Computed values

Cu2MgSiTe4 (space group I-42m), temperature: 300, grain: 20 by Boltzmann equation in r²SCAN → mean lattice thermal conductivity at 300 K by the Boltzmann equation in r2SCAN 6.14 W/(m K), lattice thermal conductivity in its worst direction at 300 K by the Boltzmann equation in r2SCAN 5.23 W/(m K), ratio of the best direction's lattice thermal conductivity to the worst's at 300 K by the Boltzmann equation in r2SCAN 1.26, mean width of the phonons, as a share of their frequency, at 300 K by the Boltzmann equation in r2SCAN 1.19 %, share of the lattice thermal conductivity that is tunnelling between modes at 300 K by the Boltzmann equation in r2SCAN 1.10 %, mean lattice thermal conductivity in grains of 20 nm at 300 K by the Boltzmann equation in r2SCAN 1.53 W/(m K)
TlDy3Te2 (space group C2/m), temperature: 300 by Boltzmann equation in r²SCAN (remark: without scattering by electrons; metallic, and in good metals electrons carry most of the heat; the lattice part leaves out scattering by electrons, so may be too high) → mean lattice thermal conductivity at 300 K by the Boltzmann equation in r2SCAN 6.72 W/(m K), lattice thermal conductivity in r2SCAN at 300 K in the worst direction 5.73 W/(m K), ratio of the best direction's lattice thermal conductivity to the worst's at 300 K by the Boltzmann equation in r2SCAN 1.42
Zn4TeSe3 (space group I-42m), temperature: 300 by Boltzmann equation in r²SCAN+rVV10 → mean lattice thermal conductivity at 300 K by the Boltzmann equation in r2SCAN 13.14 W/(m K), lattice thermal conductivity in its worst direction at 300 K by the Boltzmann equation in r2SCAN 12.96 W/(m K), ratio of the best direction's lattice thermal conductivity to the worst's at 300 K by the Boltzmann equation in r2SCAN 1.02, mean width of the phonons, as a share of their frequency, in r2SCAN with dispersion forces at 300 K 1.0 %
tetragonal CdMgTe$_2$ (space group I$\bar{4}$2d, no. 122), temperature: 300 by Boltzmann equation in r²SCAN → mean lattice thermal conductivity at 300 K by the Boltzmann equation in r2SCAN 5.09 W/(m K), lattice thermal conductivity in its worst direction at 300 K by the Boltzmann equation in r2SCAN 5.08 W/(m K), ratio of the best direction's lattice thermal conductivity to the worst's at 300 K by the Boltzmann equation in r2SCAN 1.00, mean width of the phonons, as a share of their frequency, at 300 K by the Boltzmann equation in r2SCAN 1.22 %, share of the lattice thermal conductivity that is tunnelling between modes at 300 K by the Boltzmann equation in r2SCAN 1.52 %
ScGe3Te6 (space group P-1), temperature: 300 by Boltzmann equation in r²SCAN+rVV10 → mean lattice thermal conductivity at 300 K by the Boltzmann equation in r2SCAN 1.02 W/(m K), lattice thermal conductivity in its worst direction at 300 K by the Boltzmann equation in r2SCAN 0.52 W/(m K), ratio of the best direction's lattice thermal conductivity to the worst's at 300 K by the Boltzmann equation in r2SCAN 2.61, mean width of the phonons, as a share of their frequency, at 300 K by the Boltzmann equation in r2SCAN 1.70 %, share of the lattice thermal conductivity that is tunnelling between modes at 300 K by the Boltzmann equation in r2SCAN 9.00 %
Zn3Ga2Se6 (space group Cm), temperature: 300, grain: 20 by Boltzmann equation in r²SCAN → mean lattice thermal conductivity at 300 K by the Boltzmann equation in r2SCAN 6.90 W/(m K), lattice thermal conductivity in its worst direction at 300 K by the Boltzmann equation in r2SCAN 6.43 W/(m K), ratio of the best direction's lattice thermal conductivity to the worst's at 300 K by the Boltzmann equation in r2SCAN 1.14, mean width of the phonons, as a share of their frequency, at 300 K by the Boltzmann equation in r2SCAN 1.10 %, share of the lattice thermal conductivity that is tunnelling between modes at 300 K by the Boltzmann equation in r2SCAN 1.56 %, mean lattice thermal conductivity in r2SCAN at 300 K in grains of 20 nm 1.59 W/(m K)
In6S7 (space group P21/m), temperature: 300 by Boltzmann equation in r²SCAN → mean lattice thermal conductivity at 300 K by the Boltzmann equation in r2SCAN 0.67 W/(m K), lattice thermal conductivity in its worst direction at 300 K by the Boltzmann equation in r2SCAN 0.43 W/(m K), ratio of the best direction's lattice thermal conductivity to the worst's at 300 K by the Boltzmann equation in r2SCAN 2.37, mean width of the phonons, as a share of their frequency, at 300 K by the Boltzmann equation in r2SCAN 6.04 %, share of the lattice thermal conductivity that is tunnelling between modes at 300 K by the Boltzmann equation in r2SCAN 41.68 %
orthorhombic AgGaMgTe$_3$ (space group C222$_1$, no. 20), temperature: 300 by Boltzmann equation in r²SCAN+rVV10 → mean lattice thermal conductivity at 300 K by the Boltzmann equation in r2SCAN 1.80 W/(m K), lattice thermal conductivity in its worst direction at 300 K by the Boltzmann equation in r2SCAN 1.44 W/(m K), ratio of the best direction's lattice thermal conductivity to the worst's at 300 K by the Boltzmann equation in r2SCAN 1.41, mean width of the phonons, as a share of their frequency, in r2SCAN with dispersion forces at 300 K 2.4 %, share of the lattice thermal conductivity that is tunnelling between modes at 300 K by the Boltzmann equation in r2SCAN 5.29 %
rhombohedral In$_2$Mg$_3$Se$_6$ (space group R$\bar{3}$m, no. 166), temperature: 300 by Boltzmann equation in r²SCAN+rVV10 → mean lattice thermal conductivity at 300 K by the Boltzmann equation in r2SCAN 3.26 W/(m K), mean width of the phonons, as a share of their frequency, at 300 K by the Boltzmann equation in r2SCAN 3.60 %, share of the lattice thermal conductivity that is tunnelling between modes at 300 K by the Boltzmann equation in r2SCAN 6.00 %
trigonal GeSiTe$_3$ (space group P$\bar{3}$1m, no. 162) by Boltzmann equation in r²SCAN+D4 (remark: without scattering by electrons; metallic, and in good metals electrons carry most of the heat; the lattice part leaves out scattering by electrons, so may be too high) → mean lattice thermal conductivity at 300 K by the Boltzmann equation in r2SCAN 2.26 W/(m K), lattice thermal conductivity in r2SCAN with dispersion forces at 300 K in the worst direction 0.89 W/(m K), ratio of the best direction's lattice thermal conductivity to the worst's at 300 K by the Boltzmann equation in r2SCAN 3.31
orthorhombic AgInMg$_2$Se$_4$ (space group Pmn2$_1$, no. 31), temperature: 300 by Boltzmann equation in r²SCAN → mean lattice thermal conductivity at 300 K by the Boltzmann equation in r2SCAN 1.95 W/(m K), lattice thermal conductivity in its worst direction at 300 K by the Boltzmann equation in r2SCAN 1.69 W/(m K), ratio of the best direction's lattice thermal conductivity to the worst's at 300 K by the Boltzmann equation in r2SCAN 1.27, mean width of the phonons, as a share of their frequency, in r2SCAN at 300 K 2.0 %, share of the lattice thermal conductivity that is tunnelling between modes in r2SCAN at 300 K 5.19 %
tetragonal MgTe$_5$Zn$_4$ (space group I$\bar{4}$, no. 82), temperature: 300 by Boltzmann equation in r²SCAN+rVV10 → mean lattice thermal conductivity at 300 K by the Boltzmann equation in r2SCAN 14.38 W/(m K), lattice thermal conductivity in its worst direction at 300 K by the Boltzmann equation in r2SCAN 13.96 W/(m K), ratio of the best direction's lattice thermal conductivity to the worst's at 300 K by the Boltzmann equation in r2SCAN 1.05, mean width of the phonons, as a share of their frequency, at 300 K by the Boltzmann equation in r2SCAN 1.04 %, share of the lattice thermal conductivity that is tunnelling between modes at 300 K by the Boltzmann equation in r2SCAN 0.84 %